Computed values

When a neutral Pd-on-Pt antisite in HfPtPdCu (space group I-4m2) (32-atom cell) is calculated with DFT (r2SCAN), the average outward displacement of the defect's nearest neighbors is -0.001 angstrom and the largest displacement magnitude among host-lattice atoms is 0.012 angstrom.
We ran DFT (r2SCAN) on a neutral Ti-on-Al antisite in Ti2TaRu4Al (space group R3m) (32-atom cell) (remark: doubtful: the result may have an error that comes from the set-up or the analysis) and found that its average outward displacement of the defect's nearest neighbors is 0.006 angstrom.